When Y3WO7 [C2221] is calculated with r2SCAN, the lattice constant a is 7.517 Å, the lattice constant b is 10.45 Å and the lattice constant c is 7.421 Å.
When GeSb2Se4 [R3m] is calculated with r2SCAN+rVV10, the lattice constant a is 3.987 Å, the lattice constant c is 39.58 Å, the density is 5.778 g/cm³, the mean distance to the nearest neighbour is 2.768 Å and the mean spacing of the layers is 13.19 Å.